Crystal	Space group	System	Method	Remark	Change in the relaxed work of separation per Cu atom (its segregation energy from the crystal to the new surface, negative if it embrittles) [eV]	Relative change in the relaxed work of separation (from the pure crystal's) [%]
hexagonal Co	P63/mmc	cleavage fracture on a (0001) plane decorated with Cu_Co substitutional defects, 1 Cu per 4 primitive in-plane unit cells (planar density 4.78 × 10¹⁴ cm⁻²), electrically neutral cell, fracture plane between layers initially 1.98 Å apart	r2SCAN+rVV10 on rescaled PBEsol geometries	the same calculation in PBEsol missed its lab check	-0.27	-4.1